DFT results

Q: What does HISS give for Co2Cu2Al(001) (space group I4/mmm) (thickness t = 14.2 Å) (remark: doubtful: the cells may be in different spin or electronic states, so their differences needn't come from the stated change)?
A: The net magnetic moment μ is 0.6 μB per atom.

Q: What does HSE06 give for SrMn2F6(10-11) (space group P-31m) (thickness t = 10.5 Å)?
A: The net magnetic moment μ is 1.1 μB per atom.